PBEsol on r2SCAN geometries gives interstitial O (2.3 Å into the electrode from the electrode's outer plane; nearest its centre are O at 0.0 Å, Ti at 2.1 Å and Ti at 2.1 Å) in a stack of amorphous ZrO2 sandwiched between TiN(001) electrodes with 5.2 additional O atoms/nm² (remark: atoms' shifts narrowly missed their lab check; one small model of the interface; includes a wider rearrangement of the stack; atoms move off their sites) a defect-induced initial-state Ti 2p binding-energy shift averaged over 2 atoms 2.1 Å from the defect center of 0.14 eV, a mean initial-state Ti 2p core-level shift (CLS) in binding energy due to the defect for 2 atoms at 2.2 Å from its centre (lower in value of 2 inequivalent sets there) of 0.03 eV, a defect-induced initial-state Ti 2p binding-energy shift for one atom 2.2 Å from the defect center (higher-valued of 2 site types at that distance) of 0.11 eV, an initial-state contribution to the defect-induced N 1s binding-energy shift of an atom 2.7 Å from the defect's center of 0.79 eV, an initial-state contribution to the defect-induced Ti 2p binding-energy shift of an atom 2.8 Å from the defect's center of -0.26 eV and a defect-induced initial-state N 1s binding-energy shift averaged over 4 atoms 2.9 Å from the defect center of 0.06 eV.